PET-MAD-S 1.6 (machine-learned potential) predicts that neutral In on the P site in B1 InP (in the indium-rich limit, using a cell of 32 atoms) has a defect formation energy of 0.6 eV.

r²SCAN+D3(BJ) predicts that a neutral Te-on-Sb antisite (site 1 of 3) in BiSb3Te6 (P1) (30-atom cell, from the pure elements) (remark: doubtful) has a defect formation energy of 1.0 eV.